clean (110) facet of Mo, reaction Ta(NtBu)(NMe2)3 → Ta(NtBu)(NMe2)2* + NMe2* (Ta(NtBu)(NMe2)3 = (tert-butylimido)tris(dimethylamido)tantalum) at a full inhibitor layer of (dimethylamino)trimethylsilane (bound by SiMe3(NMe2) → SiC5H14N* + ½ H2; 2.0 per nm²), less one molecule per cell,, 1.54 nm² cell
functional: r2SCAN+rVV10
q_Bader of the reacting Mo atom at the transition state: 0.30 e
q_Bader of the reacting Ta atom at the transition state: 2.07 e
q_Bader of the reacting N atom at the transition state: -1.17 e

OH-terminated wz-CoO(0001), 5.7 bridge-bonded OH per nm², a model for cobalt's native oxide, reaction MoCl5 → MoCl4* + Cl* at a full inhibitor layer of 3-hexyne (bound by hexyne + H* → C6H11*; 2.8 per nm²), 1.40 nm² cell, gas at 10 Pa
functional: transition-state theory on rev-vdW-DF2//r2SCAN+rVV10
remark: not checked against measurements; from a constrained structure, not a true saddle; its electronic state is in doubt; the adsorbed precursor is ionized, so this holds only at about one per cell; the product can fall back, so it assumes a further step that takes 1 s; this method nearly closes the oxide's gap; with estimated vibrations
base-10 logarithm of the per-site net rate in s⁻¹ at 250 °C, assuming no competing reactions: -8.9
base-10 logarithm of the per-site net rate in s⁻¹ at 400 °C, assuming no competing reactions: -9.9
base-10 logarithm of the per-site net rate in s⁻¹ at 550 °C, assuming no competing reactions: -10.5

clean (111) facet of Pt, reaction C5H4N* + H2O → pyridine + OH* at a full inhibitor layer of pyridine (bound by pyridine → C5H4N* + ½ H2; 4.2 per nm²), 1.67 nm² cell
functional: r2SCAN+rVV10
q_Bader of the reacting C atom at the transition state: 0.29 e
q_Bader of the reacting N atom at the transition state: -1.21 e
q_Bader of the reacting O atom at the transition state: -1.05 e
q_Bader of the reacting H atom at the transition state: 0.32 e

amorphous MoO3 with 4.1 OH per nm² (a model of molybdenum's native oxide), carrying the product of Mo(MeCp)(CO)2(NO) → Mo(MeCp)(CO)(NO)* + CO, reaction Mo(MeCp)(CO)(NO)* + H2 → MoH(MeCp)(CO)(NO)* + H* (with that H on an atom that held the fragment, with further changes of bonds), 1.46 nm² cell
functional: r2SCAN+rVV10
remark: not checked against measurements; one patch of a glass that a learned potential made; other bonds change too; the precursor's own reaction is doubtful
reaction energy from the separated reactants to the adsorbed products: -0.36 eV

clean (0001) facet of Ru, reaction [C3H3N2]* + HfCl4 → Cl* + [C3H3N2]HfCl3* at a full inhibitor layer of imidazole (bound by imidazole → C3H3N2* + ½ H2; 4.4 per nm²), 1.57 nm² cell
functional: rev-vdW-DF2//r2SCAN+rVV10
remark: not checked against measurements; from a constrained structure, not a true saddle; the top may be a constrained point on the way into the layer
ETS − E(separated reactants): -0.16 eV

Si0.5Ge0.5(100)-(2×1) with the dangling bond of each dimer atom saturated by one Cl, reaction SiCl4 → SiCl3* + Cl* (opening one of the surface's Si-Ge bonds), 1.22 nm² cell
functional: r2SCAN+rVV10
remark: not checked against measurements; one random arrangement of the alloy
reaction energy from the separated reactants to the adsorbed products: 1.36 eV

bare TiN(100) slab, reaction [CH3O3S]* + MoO2Cl2 → Cl* + [CH3O3S]MoO2Cl* at a full inhibitor layer of methanesulfonic acid (bound by MeSO3H → CH3SO3* + ½ H2; 5.6 per nm²), 1.78 nm² cell
functional: r2SCAN+rVV10
remark: not checked against measurements; from a constrained structure, not a true saddle
ETS − E(separated reactants): 3.97 eV

uncovered WC(0001) terminated by W, MoO2Cl2 adsorbed on a full inhibitor layer of aniline (bound by aniline → C6H6N* + ½ H2; 3.4 per nm²), less one molecule per cell,, 0.88 nm² cell, gas at 10 Pa
functional: transition-state theory on rev-vdW-DF2//r2SCAN+rVV10
remark: not checked against measurements; the layer has a lower form; with estimated vibrations
log10 of the equilibrium site occupancy (fraction of sites) by the intact molecule at 400 °C, neglecting reactions: 0.0